Computed values

stack of HfO₂ (monoclinic, (010) orientation) between TiN(001) electrodes with its oxygen content raised by 3.7 atoms/nm², N vacancy (4.2 Å into the electrode from the electrode's outer plane; nearest its centre are Ti at 2.1 Å, Ti at 2.2 Å and Ti at 2.2 Å) in a stack; PBEsol on r2SCAN geometries (remark: atoms' shifts narrowly missed their lab check; one small model of the interface); N 1s ΔBE due to the defect (initial state, single atom, r = 3.1 Å from the defect centre) 0.00 eV